First-principles data

At the LAK on r2SCAN geometries level, GaN (space group P63mc) with 2.08% Se occupancy of the N sites (9.2×10²⁰ Se atoms per cm³) (periodic charge-neutral doping, pristine r2SCAN lattice constants, SOC not included) (remark: the same calculation in HSE06 missed its lab check) shows a Fermi level above the valence band edge of 3.813 eV, a rise of the absorption edge of 1.269 eV, an optical effective mass of the electrons of 0.425 m_e and a unscreened plasma energy of 1.72 eV. According to DFT (r2SCAN), diamond-structure Ge (Fd-3m) in which P replaces 0.781% of the atoms (N_P = 3.4×10²⁰ cm⁻³) (periodic dopants in the neutral charge state, undoped r2SCAN lattice vectors, spin-orbit effects omitted, bottom of the conduction band taken at L) (remark: the same calculation in HSE06 missed its lab check; the Fermi level is uncertain; the sampled k-points may miss some valleys) has a Fermi level above the valence band edge of 0.717 eV and a rise of the absorption edge of 0.351 eV. At the DFT (r2SCAN) level, Si-doped ZnO (P63mc, 6.25% of Zn sites substituted, 2.6×10²¹ cm⁻³) (periodic charge-neutral doping, pristine r2SCAN lattice constants, SOC not included) (remark: the same calculation in HSE06 missed its lab check; the Fermi level is uncertain) shows a Fermi level above the valence band edge of 3.225 eV and a rise of the absorption edge of 2.338 eV. At the LAK on r2SCAN geometries level, Nb-doped β-Ga2O3 (C2/m, 8.33% of Ga sites substituted, 3.2×10²¹ cm⁻³) (uncharged dopants in a regular array, each next to 6 oxygen atoms, r2SCAN lattice as before doping, mirror-only site symmetry, SOC ignored) (remark: the same calculation in HSE06 missed its lab check; dopant states pin the Fermi level, so the carrier count is an estimate) shows a Fermi level above the valence band edge of 4.080 eV and a rise of the absorption edge of 0.831 eV.